## NH$_4$B$_3$H$_8$ [Cmcm]
DFT-HSE06 results
calculated direct gap E$_g$^dir: 6.94 eV
bandgap calculated with spin–orbit coupling (SOC): 6.76 eV

## ordered AuGaSe$_{0.5}$S$_{1.5}$ [C2]
DFT-HSE06 results
calculated direct gap E$_g$^dir: 2.53 eV
bandgap calculated with spin–orbit coupling (SOC): 2.17 eV
calculated E$_g$^dir (with SOC): 2.48 eV

## ScMgCsI$_6$ [P312]
DFT-HSE06 results
calculated direct gap E$_g$^dir: 3.52 eV
bandgap calculated with spin–orbit coupling (SOC): 3.15 eV
calculated E$_g$^dir (with SOC): 3.15 eV

## C6H6ClNO2S [Cc]
DFT-HSE06 results
calculated direct gap E$_g$^dir: 5.01 eV
bandgap calculated with spin–orbit coupling (SOC): 5.01 eV

## Sr6N3H2I [P-3m1]
DFT-HSE06 results
calculated direct gap E$_g$^dir: 2.82 eV
bandgap calculated with spin–orbit coupling (SOC): 2.80 eV
calculated E$_g$^dir (with SOC): 2.80 eV

## Cs$_3$Pb$_2$C$_3$O$_9$I [C2/m]
DFT-r2SCAN results
calculated direct gap E$_g$^dir: 4.03 eV
bandgap calculated with spin–orbit coupling (SOC): 3.44 eV

## ReCsF$_8$ [P4/nmm]
DFT-r2SCAN results
calculated direct gap E$_g$^dir: 2.28 eV
bandgap calculated with spin–orbit coupling (SOC): 2.25 eV

## MnCr2S4 [C2/m]
DFT-HSE06 results
calculated direct gap E$_g$^dir: 1.94 eV

## VTi$_2$Te$_4$ [Cm]
DFT-r2SCAN results
calculated direct gap E$_g$^dir: 0.17 eV
bandgap calculated with spin–orbit coupling (SOC): 0.00 eV

## C9H6BrClO [P21/c]
DFT-HSE06 results
calculated direct gap E$_g$^dir: 3.74 eV
bandgap calculated with spin–orbit coupling (SOC): 3.70 eV

## Np2O2BrCl [P4mm]
DFT-r2SCAN results
calculated direct gap E$_g$^dir: 1.36 eV
bandgap calculated with spin–orbit coupling (SOC): 0.92 eV

## C12H20CoN6O8S2 [C2/m]
DFT-HSE06 results
calculated direct gap E$_g$^dir: 2.70 eV

## C$_{10}$H$_7$Br$_3$N$_2$O [P$\bar{1}$]
DFT-HSE06 results
calculated direct gap E$_g$^dir: 3.04 eV
bandgap calculated with spin–orbit coupling (SOC): 3.01 eV

## Cu$_3$Er$_2$CsSe$_5$ [Cmcm]
DFT-HSE06 results
remark: 4f levels left out
calculated direct gap E$_g$^dir: 2.23 eV

## NbTaZnO$_6$ [P2$_1$2$_1$2]
DFT-HSE06 results
calculated direct gap E$_g$^dir: 5.11 eV
bandgap calculated with spin–orbit coupling (SOC): 5.06 eV
calculated E$_g$^dir (with SOC): 5.09 eV

## InRh$_2$Nb$_2$Sb [I$\bar{4}$2d]
DFT-HSE06 results
calculated direct gap E$_g$^dir: 0.86 eV
bandgap calculated with spin–orbit coupling (SOC): 0.81 eV
calculated E$_g$^dir (with SOC): 0.81 eV